Simulation summary

dehydroxylated pyrophyllite (Al2O11Si4)
functional: r2SCAN+rVV10 with HSE06 band edges
remark: only lower bounds
p type limit above valence band: 0.98 eV
n type limit below conduction band: 1.53 eV